First-principles data

formula, case, method, remark, "intrinsic activation energy of the surface step, from the adsorbed reactant [eV]"
the reaction MoO2Cl2* → MoOCl2* + O* on Si-terminated tetragonal MoSi2(112) precovered with 8.1 Cl per nm², 1.24 nm² cell, RPBE//rev-vdW-DF2, "the surface itself rearranges; the layer rearranges into a higher form than its reference, and a lower one may exist; it may split as it lands; the layer has a lower arrangement that the search missed; may include a further rebuilding of the surface; the reactant is unbound in this method, so this means little", 0.40